With r2SCAN+rVV10, we obtain for a film of DyH2(111) on hexagonal GaN(0001)A (remark: this method failed a lab check: work of separation) a work of interfacial separation of 2.76 J m⁻². Calculations on NiAl(110) in contact with LaScO3(100) with r2SCAN+rVV10 (remark: this method failed a lab check: a work of adhesion's change between two substrates) yield a work of separation (WoS) of 1.54 J m⁻², an interfacial work of adhesion (bounded above by 2γ of the metal) of 1.54 J m⁻² and an equilibrium contact angle of 103 °.